Calculated properties

theta-Al2O3, F_O, O site with Al coordination number 3 and average bond distance 1.79 Å, supercell moment 1 μB for charge 0, 0 μB for charge -1, metastable atomic arrangement for charge -1 by hybrid DFT (HSE06) (remark: one charge is never the lowest (negative U)) => generalized coordinate change ΔQ, charge states 0/-1 2.90 amu^½ Å, largest atom displacement on changing charge state, 0/-1 0.47 Å
H migration toward the interior of Ti5Si3 at its Si/Ti-terminated (0001) facet, 2.1 H nm⁻², initial state: lowest-energy site ≤ 2.15 Å deep, final state: lowest-energy site 2.15–4.3 Å deep by r2SCAN+rVV10 on rescaled rev-vdW-DF2 geometries (remark: not checked against measurements; the slab may have a lower magnetic state) => overall activation energy (no ZPE) 0.41 eV
Ta(110) whose terrace holds 7.3 F atoms per nm², etch step *TaF3 + *F → TaF4(g) (the Ta is an adatom, and takes F from the terrace), cell area 1.23 nm² by rev-vdW-DF2//r2SCAN+rVV10 (remark: not checked against measurements; its electronic state is in doubt) => activation barrier from the start of the path 0.31 eV
uncharged aqueous species [Sn(C3H2O4)2(H2O)2], octahedral, singlet, ligand bound by 4 carboxyl O; ligand, in any protonation state: malonate by B3LYP-D4/C-PCM with 12 explicit outer waters => mean Sn–O_carboxyl distance 2.064 Å, average Sn–OH₂ bond length 2.090 Å, number of H-bonds donated to outer-shell waters 4, no. of H-bonds accepted from outer H₂O 5
splitting of surface-bound SiH3CH3 into adsorbed SiH2CH3 and one hydrogen adatom on the silicon-terminated (110) face of Mo3Si precovered with 17.7 fluorine atoms per square nanometer, A = 1.35 nm² by r2SCAN+rVV10//rev-vdW-DF2 (remark: the same calculation in rev-vdW-DF2 missed its lab check on clean surfaces' barriers; the surface itself rearranges; the layer rearranges into a higher form than its reference, and a lower one may exist; an adsorbed state may be short-lived) => transition-state energy relative to the separately adsorbed products 1.41 eV
α-cristobalite SiO2(101) with 4.9 F per nm², after adding 3.7 HF per nm², recoil ejection of OSiF2(OH) from the surface, 1.63 nm² cell, 0 K, one simulation of a 12.48 eV kick along the outward normal to the whole OSiF2(OH) unit, which is anchored by 1 O-Si bond and whose O sits 2.60 Å below the top atom by r2SCAN molecular dynamics => restoring force on the OSiF2(OH) group at t = 11.8 fs 4.81 eV/Å, restoring force on the OSiF2(OH) group at t = 22.3 fs 5.22 eV/Å, restoring force on the OSiF2(OH) group at t = 36.19 fs 5.51 eV/Å, restoring force on the OSiF2(OH) group at t = 53.39 fs 5.05 eV/Å, restoring force on the OSiF2(OH) group at t = 80.6 fs 1.30 eV/Å, restoring force on the OSiF2(OH) group at t = 116.47 fs 0.10 eV/Å
TiAl3 [I4/mmm], vacancy-mediated Y diffusion, substitutional on the Al site, paired with an Al vacancy, chemical potentials limited by the elemental phases or spontaneous vacancy formation, competing compounds neglected by optB86b-vdW on r2SCAN geometries (remark: the same calculation in r2SCAN missed its lab check; diffusion in real samples may be far faster) => activation energy of diffusion with equilibrium vacancies, Ti-rich 2.82 eV, activation energy of diffusion with equilibrium vacancies, Al-rich 3.36 eV
gaseous PbC9H25NOSi2 in the saturated vapor over solid Pb2(hmds)2(OiPr)2, molecular crystal, space group P-1, 1 formula unit per primitive cell by rev-vdW-DF2 (remark: this method missed its lab check on differences between like compounds; melting and decomposition are ignored; this method overstates metal-organics' vapor pressures, on average over tenfold; this functional's sublimation energies depend on the pseudopotentials) => mole fraction in the saturated vapor at a total pressure of 1 Torr 0.13
GaMe3 adsorbed on AlN(0001), with three F for every four top Al atoms, undissociated, 1.00 molecules/nm² by r2SCAN+rVV10 (remark: the slab has an unscreened polarization field; at best metastable, as a reacted form is lower in r2SCAN+rVV10; a bond of the surface opens) => minimum C-Al distance between adsorbate C and surface Al 2.08 Å, minimum Ga-F distance between adsorbate Ga and surface F 1.97 Å, largest change in Ga–C bond distance upon adsorption 0.136 Å, largest change in C–H bond distance upon adsorption 0.019 Å
alpha-GaN, Li_Ga-As_N pair, charge +1, spin 1/2, about C1 symmetry, nucleus: N with 3 Ga at 1.89 to 1.91 Å and 1 Li at 1.93 Å, 2.84 Å from the atom with the most spin by r2SCAN on HSE06 geometries (remark: a lower, rearranged state exists; in a test radical the isotropic part was over 25% off the all-electron value) => isotropic ¹⁴N hfcc 17.9 MHz, axial part b of the ¹⁴N hyperfine interaction (A∥ = a_iso + 2b) 5.25 MHz
the aqueous oxidation of the Ge-Si bond of Ge(SiH3)2(OH)-SiH3 (a cluster model of SiGe) by H2O2, 3 further explicit waters, etchant at 1 mol/L, an alternative to the lowest path found, multistep oxidation by PBE0-D3(BJ)/SMD//B3LYP-D4 (remark: this method missed its lab check; rough, as a constrained structure stands in for a saddle; ωB97M-V's barriers for Ge and SiGe are far above those from measured etch rates) => largest free energy barrier at 25 °C measured from the reactants or any preceding minimum 81.5 kJ/mol
fluorinated monoclinic HfO2(-111), with 18.3 F per nm², after adding 6.1 HF per nm², one impact of a neutral 25 eV Ar atom, 0 K slab, normal-incidence trajectory whose line lies 1.12 Å from H 2.2 Å under the top and 0.58 Å from O 2.9 Å under the top, taken at the projectile's force maximum by DFT (r2SCAN) (remark: not checked against measurements; one trajectory, not a mean) => system potential energy measured from that of the unperturbed target and the free projectile 7.99 eV
aqueous half-reaction [WF5(H2O)] + e⁻ ⇌ [WF5(H2O)]⁻ by ωB97M-V/C-PCM//B3LYP-D4 with no outer waters and a literature proton hydration energy (remark: the same calculation in ωB97M-V/SMD missed its lab check) => E°_red (vs. SHE) 0.15 V
Si diffusion along the Σ11 (113)[1-10] symmetric tilt grain boundary in fcc Rh by DFT-PBEsol (remark: the same calculation in r2SCAN missed its lab check) => activation energy for migration of the Si–vacancy pair on Rh sites along [1-10] 1.24 eV, activation energy for migration of the Si–vacancy pair on Rh sites along [33-2] 1.52 eV, energy barrier for Si interstitial or interstitialcy migration along [1-10] 2.59 eV, energy barrier for Si interstitial or interstitialcy migration along [33-2] 2.61 eV
a-Ga-Zn-O (cation ratio Ga:Zn = 5:1), O atom (bonded to 3 Ga; 3.88 Å from the defect) at an O vacancy (charge +2; the missing O was bonded to 3 Ga; nearest metals Ga at 2.3 Å, Ga at 2.3 Å, Ga at 2.9 Å, Ga at 3.0 Å and Zn at 3.3 Å) by HSE06 on r2SCAN geometries (remark: such values missed their lab check; a learned potential made the glass; includes a lasting rearrangement of the glass) => ¹⁷O quadrupole coupling constant (C_Q) 4.76 MHz
adsorbate-free β-Mo2N(001), etch step *Mo + *NH2 + HF(g) → *Mo-F + NH3(g) (HF turning NH2 into NH3; once the site has reacted with 2 HF), cell area 1.44 nm² by r2SCAN+rVV10 (remark: r2SCAN+rVV10's magnetism here may be an artefact; the surface is metastable, as it has a lower form) => net Bader charge on the reacting N atom at the saddle point -1.31 e, net Bader charge on the reacting F atom at the saddle point -0.76 e, net Bader charge on the reacting H atom at the saddle point 0.66 e
gaseous WF4Cl, name: chlorotetrafluorotungsten by binary-encounter-Bethe (BEB) theory on G0W0 levels//ωB97X-D3(BJ) (remark: not checked against measurements) => 70 eV total electron ionisation (EI) cross-section 11.4 Å², 100 eV total electron ionisation (EI) cross-section 11.9 Å², 200 eV total electron ionisation (EI) cross-section 10.5 Å², 500 eV total electron ionisation (EI) cross-section 6.72 Å², 1000 eV total electron ionisation (EI) cross-section 4.23 Å²
Ni [Fm-3m], isolated [110] nanowire with a diameter of 0.46 nm, made, 4-atom repeat unit by DFT-PBEsol => electronic density of states at the Fermi energy, N(EF) 2.70 states/(eV atom)
H interstitial near the amorphous Al2O3/bixbyite In2O3(001) interface, 0.9 Å into the bixbyite In2O3 from interface 1, bonded to 1 O at charge +1, bonded to 1 Al + 1 In at charge -1 by TASK (remark: one site in one model; a metastable level in HSE06; the same calculation in HSE06 missed its lab check) => 0/-1 transition level above the VBM of bixbyite In2O3 1.35 eV
Ru at the coincidence interface of Mo(110) with N-terminated TiN(111), substituting on the most compressed Mo site, one solute atom per 0.98 nm², matched at 14:13 surface cells, rotated by 0.8°, TiN strained by 0.2% and -2.7% by DFT (r2SCAN) (remark: not checked against measurements; an idealized interface, with no sites tried inside the TiN) => ΔE_seg (bulk Mo substitutional reference, negative = exothermic segregation) 0.49 eV
MgZnO2 [Pmc21], Ru_i, chemically ordered alloy, growth conditions giving the lowest formation energy, Δμ(Ru) = 0 eV with respect to elemental Ru by r2SCAN with HSE06 band edges (remark: a lower state may be missing; the defect may not keep this charge in a larger cell; an unsure finite-size correction; not checked against measurements) => defect formation energy at the valence band maximum (q = +5) -0.72 eV
Si-C bond rupture in the Si(OH)3-C6H5 model cluster by acid hydrolysis with H3O⁺(aq), representing a pristine or plasma-processed low-k film, 3 more waters included explicitly, 1 mol dm⁻³ etchant, proceeds directly with no adduct by ωB97M-V/SMD//B3LYP-D4 (remark: this method missed its lab check; probably too high, as the hydronium must stay beside the bond) => ΔGRC relative to isolated reactants (T = 25 °C) 22.7 kJ/mol, free energy of TS1 (H transfer) relative to isolated reactants at 25 °C 129.8 kJ/mol, intermediate Gibbs free energy w.r.t. reactants at infinite separation (unbroken bond, 25 °C) 84.9 kJ/mol, Gibbs energy of the second transition state relative to the separated reactants (Si-O forms and Si-C breaks, 25 °C) 100.8 kJ/mol, product-complex free energy at 25 °C, referenced to the free reactants -60.9 kJ/mol
O vacancy capturing one H in amorphous In-W-O (In:W = 5:1), H attached to In (1.81 Å) and a second In (2.39 Å), 2.48 Å from the closest O, charge state q = -1 by DFT (r2SCAN) (remark: a learned potential made the glass; this method's wavenumbers just missed their lab check) => highest H vibrational frequency in the harmonic approximation 1502 1/cm, net Bader charge of H -0.45 e
ordinary near-interfacial Si-Si bond in atomistic model 2 of SiO2 on a Si(001) substrate, 1.9 Å into the Si from interface 1, total charge 0, reaction: Si-Si + HCl → Si-Cl + H-Si by r2SCAN + harmonic transition-state theory (remark: one path at one site in one model; only H's modes are counted; no tunnelling; not checked against measurements) => hydrogen-to-deuterium isotope effect on the forward reaction rate at 125 °C 2.3, hydrogen-to-deuterium isotope effect on the forward reaction rate at 400 °C 1.8, ratio of reverse rate constants for H and D, kr(H)/kr(D), at 125 °C 2.2, ratio of reverse rate constants for H and D, kr(H)/kr(D), at 400 °C 1.7
initially bare rutile SnO2(110), after adsorbing 3.1 H per nm², reaction H(g) → H(surface), 1.29 nm² cell by rev-vdW-DF2//r2SCAN+rVV10 (remark: not checked against measurements; a rebuilt layer, which a real surface needn't reach; electrons probably enter the slab's conduction band, so it's sensitive to the cell and method; sensitive to the slab's thickness) => mean ΔE_rxn from zero up to this coverage -3.52 eV
gaseous FeCp(OH), name: (cyclopentadienyl)(hydroxo)iron by G0W0@ωB97X-D3(BJ)//ωB97X-D3(BJ) (remark: not checked against measurements) => binding energy of occupied level 19 counted down from the HOMO, degenerate levels counted once 16.0 eV, binding energy of occupied level 20 counted down from the HOMO, degenerate levels counted once 17.7 eV, binding energy of occupied level 21 counted down from the HOMO, degenerate levels counted once 17.8 eV, binding energy of occupied level 22 counted down from the HOMO, degenerate levels counted once 18.2 eV, binding energy of occupied level 23 counted down from the HOMO, degenerate levels counted once 22.7 eV, binding energy of occupied level 24 counted down from the HOMO, degenerate levels counted once 27.2 eV
amorphous In2O3, O atom (bonded to 4 In; 3.59 Å from the defect) at an O vacancy holding one H (charge +1; as H on metal; the missing O was bonded to 4 In; nearest metals In at 2.0 Å, In at 2.1 Å, In at 2.2 Å, In at 2.9 Å and In at 3.5 Å) by DFT (r2SCAN) (remark: not checked against measurements; a learned potential made the glass; without the cell's charged background, about 0.2 eV higher per unit of positive charge; with the core hole its sign may differ) => O 1s XPS binding energy shift (initial-state approximation) referenced to the mean of all O sites in the defect-free film -0.40 eV, initial-state O 1s core-level binding energy shift relative to the same atom in the defect-free structure -0.03 eV
a-In-Ga-O (cation ratio In:Ga = 2:1), In atom (bonded to 5 O and 1 H; to 6 O without the defect; 2.06 Å from the defect) at an O vacancy holding one H (charge +1; as H on metal; the missing O was bonded to 2 In and 1 Ga; nearest metals Ga at 1.9 Å, In at 2.1 Å, In at 2.2 Å, In at 3.4 Å and In at 3.6 Å) by DFT (r2SCAN) (remark: such values missed their lab check, which had only other elements; a learned potential made the glass) => ¹¹⁵In quadrupolar coupling constant C_Q -212 MHz, asymmetry parameter of the nuclear quadrupole interaction 0.28
Si(111) slab with every first-layer Si terminated by a single OH, surface O atom (bonded to H and Si, and to Hf of the adsorbate; level with the adsorbate-free surface's top heavy atom; one of 2 alike) beside intact adsorbed HfCl4, coverage 0.87 × 10¹⁴ cm⁻² by r2SCAN on r2SCAN+rVV10 geometries (remark: an idealized termination) => ground-state QTAIM charge of O -1.48 e, net Bader charge of the core-ionized oxygen atom, core-hole charge included -1.09 e
4H-SiC [P63mc], V_C-S_C pair, 4H polytype, charge +1, spin 1/2, on the hexagonal site of C and the quasi-cubic site of C, about Cs symmetry, nucleus: Si with 4 C at 1.88 to 1.91 Å, 3.1 Å from the atom with the most spin, mean of 2 alike by r2SCAN on HSE06 geometries (remark: the isotropic part lacks core polarization) => ²⁹Si Fermi contact term -9.91 MHz, ²⁹Si anisotropic hyperfine parameter b (with A∥ = a + 2b) -0.89 MHz
Ni_Cu at the (211) twin boundary in θ-CuAl2, energetically preferred site, 0.74 nm² of boundary area per solute atom by DFT (r2SCAN) => r_min(Ni–Al) measured from the solute 2.40 Å, r_min(Ni–Cu) measured from the solute 2.44 Å, Bader charge of solute Ni -3.18 e, V_Voronoi of the Ni solute 11.4 Å³
wurtzite AlN alloyed with Li and P at 12.5% and 12.5% of the cation sites, respectively, zero external stress, single Al36Li6P6N48 SQS cell, concerted ferroelectric switching via layered hexagonal geometry by DFT (LDA) (remark: not checked against measurements) => ferroelectric switching energy barrier 112.5 meV per formula unit, energy of the switched state relative to the initial state, with the dopant sites unchanged -52.5 meV per formula unit, half the switched polarization along c 131.6 μC/cm2